{"compound": "β-silicon nitride", "system": "silicon on the nitrogen site neighboring a nitrogen vacancy, on N bonded to 3 Si at 1.73 Å on average and N bonded to 3 Si at 1.74 Å on average, magnetization 0 μB per cell at charge +2 and 1 μB per cell at charge +1, not the lowest-energy form at charge +1", "method": "DD-r2SCAN", "remark": "such values missed their lab check", "vertical emission energy if radiative (electron capture at charge +2) [eV]": 2.63, "vertical photoionization energy (electron release from charge +1) [eV]": 4.59, "vertical emission energy if radiative (hole capture at charge +1) [eV]": 2.36, "vertical photoionization energy (hole release from charge +2) [eV]": 4.32}
{"compound": "m-hafnium oxide", "system": "tellurium-on-oxygen substitution, O site in a shell of 3 Hf, mean radius 2.08 Å, charge states +1 and 0 with net moments of 1 μB and 0 μB respectively", "method": "DFT-HSE06", "remark": "it has rearranged away from the named sites; one charge is never the lowest (negative U); such energies were too low in their lab check", "vertical emission energy if radiative (electron capture at charge +1) [eV]": 1.93, "vertical photoionization energy (electron release from charge 0) [eV]": 4.03}
{"compound": "diamond cubic silicon", "system": "aluminum at a substitutional site neighboring gold at a substitutional site, net spin moment: 1 μB for charge +1, 2 μB for charge 0", "method": "HISS", "remark": "the spin is unsure; such values missed their lab check", "vertical emission energy if radiative (electron capture at charge +1) [eV]": 1.12, "vertical photoionization energy (electron release from charge 0) [eV]": 1.33, "vertical emission energy if radiative (hole capture at charge 0) [eV]": 0.09, "vertical photoionization energy (hole release from charge +1) [eV]": 0.30}
{"compound": "wurtzite GaN", "space_group": "P63mc", "system": "Au on Ga's site, net spin 2 μB at charge 0 and 1 μB at charge -1", "method": "DD-r2SCAN", "remark": "such values missed their lab check", "vertical emission energy if radiative (electron capture at charge 0) [eV]": 1.45, "vertical photoionization energy (electron release from charge -1) [eV]": 2.36, "vertical emission energy if radiative (hole capture at charge -1) [eV]": 1.33, "vertical photoionization energy (hole release from charge 0) [eV]": 2.24}